At the PBEsol level, Ca2MgCoRh [C2/c] shows a net magnetic moment μ of 0.22 μB per atom.
At the r2SCAN level, a (1 1 0)-oriented surface of DyHg [Pm-3m] (7.8 Å film) (remark: doubtful: the cells may be in different spin or electronic states, so their differences needn't come from the stated change) shows a net magnetic moment μ of 2.46 μB per atom.
At the r2SCAN level, the (10-11) surface of Fe2CoNi2 [R-3m] (4.3 Å film) shows a net magnetic moment μ of 1.88 μB per atom.
According to HSE06, a (110)-oriented film of Cs2NaTiCl6 (about 11 Å thick, with Br for the outermost Cl) has a net magnetic moment μ of 0.10 μB per atom.
According to r2SCAN, Ru2CoNi [R-3m] (remark: doubtful) has a net magnetic moment μ of 0.35 μB per atom.
At the r2SCAN level, USbAs [P4/nmm] (remark: doubtful: the cells may be in different spin or electronic states, so their differences needn't come from the stated change) shows a net magnetic moment μ of 0.56 μB per atom.
According to PBEsol, the (001) surface of SbVO4 [P21/c] (10.3 Å film) (remark: not the ground state) has a net magnetic moment μ of 0.17 μB per atom.
According to HSEsol, a (11-20)-oriented surface of Ru2CoCu [P-6m2] (6.5 Å film) has a net magnetic moment μ of 1.21 μB per atom.
At the PBEsol level, HfCo4As2 [P42/mnm] shows a net magnetic moment μ of 0.31 μB per atom.
At the r2SCAN level, Fe5Pt3Pd2 [P4/mmm] shows a net magnetic moment μ of 1.77 μB per atom.
At the HISS level, a (0 0 1)-oriented surface of MgV4S8 [F-43m] (4.9 Å film) shows a net magnetic moment μ of 0.46 μB per atom.
At the HSEsol level, Ni4Pd3Al [Fmmm] shows a net magnetic moment μ of 0.41 μB per atom.